[r2SCAN] Zr3Au2Al (space group Fd-3m): current spin polarisation (positive for majority spin) = 0.00 %, lowest Drude plasma frequency in any crystal direction = 1.84 eV, highest Drude plasma frequency along any direction = 1.84 eV, bulk resistivity times mean free path, ρ_0λ = 30.5 10⁻¹⁶ Ω m², ρλ along the best axis = 30.5 10⁻¹⁶ Ω m², worst-axis ρλ product = 30.5 10⁻¹⁶ Ω m²